{"compound": "aluminum nitride", "system": "defect pair of magnesium substituting for aluminum and magnesium substituting for aluminum (MgAl–MgAl), charge -1, spin 1/2, about Cs symmetry, nucleus: N with 4 Al at 1.88 to 1.90 Å, 2.94 Å from the atom with the most spin, mean of 2 alike", "method": "HSE", "a_iso(¹⁴N) [MHz]": 1.32, "dipolar hyperfine coupling T of ¹⁴N (A∥ = A_iso + 2T) [MHz]": 1.58, "¹⁴N nuclear quadrupole coupling constant [MHz]": 0.12, "asymmetry parameter of the electric-field-gradient (EFG) tensor": 0.58, "Voronoi atomic spin population ρ [electrons]": 0.026, "s-orbital spin population in the atom's PAW sphere [electrons]": 0.001}